Computed values

formula  method  remark  result
amorphous Hf90Ba10 oxide  r2SCAN+rVV10  a learned potential made the glass; this method failed its lab check; its conductivities tend to be low  Allen-Feldman thermal conductivity at 600 K 0.900 W/(m K)
Fe0.65Ni0.19B0.16 glass  r²SCAN  a learned potential made the glass; this method failed its lab check  phonon contribution to the thermal conductivity at 300 K 0.93 W/(m K)